Computed values

## In_Hf near the a-HfO2/a-In3GaZn2O8 interface, 0.0 Å into the amorphous In3GaZn2O8 from interface 1, at a site bonded to 6 O
hybrid DFT (HSE06) results
remark: one site in one model; a metastable level; the glass itself may hold the carrier; this method missed its lab check; includes rebonding
vertical level above valence band of amorphous In3GaZn2O8 (charge 0 to -1): 2.49 eV
relaxation energy after the vertical transition (charge 0 to -1): 1.74 eV
mass-weighted displacement ΔQ between the charge states (0/-1): 5.6 amu^½ Å